Calculated properties

When MgCd3Zn2Se6 (P3m1) is calculated with TASK, the theoretical minimum vertical band gap is 2.368 eV.
When Co3Fe (Pmmn) is calculated with GGA-PBEsol, the magnetic moment is 1.77 μB per atom.